Calculated properties

Calculations on Zr3Pd4Sb4 (No. 121) with DFT (r2SCAN) yield a maximum e33 over all directions of 0.09 C m⁻², a maximum longitudinal piezoelectric strain constant of 0.8 pC/N, a largest piezoelectric shear constant d of 1.5 pC/N, an absolute hydrostatic piezoelectric constant dh of 0.0 pC/N, a highest longitudinal piezoelectric coefficient g of 4.7 mV m/N and a maximum k_t² of 0.0 %.
With HSE06 + spin-orbit coupling, we obtain for valence-band holes in In2SeS2 (No. 164) a Seebeck coefficient at 900 K and a carrier concentration of 1e+18 cm⁻³ of 195 μV K⁻¹, a Seebeck coefficient at 900 K and a carrier concentration of 1e+19 cm⁻³ of 614 μV K⁻¹, a Seebeck coefficient at 900 K and a carrier concentration of 1e+20 cm⁻³ of 430 μV K⁻¹ and a Seebeck coefficient at 900 K and a carrier concentration of 1e+21 cm⁻³ of 236 μV K⁻¹.
Calculations on the Au 4f photoelectron line of Ca2Pd3AuIn2 (No. 156) (reference: gold, in space group 225) with DFT (r2SCAN) yield a XPS binding energy referenced to EF of 84.53 eV, a core-electron binding energy shift (ΔCEBE) of 0.53 eV, an initial-state contribution to the core-level shift of 0.45 eV and a screening contribution to ΔEB of 0.07 eV.
With r2SCAN+U and HSE06, we obtain for SrFeF4 (No. 140) a highest LO frequency of the IR-active modes of 531 cm-1.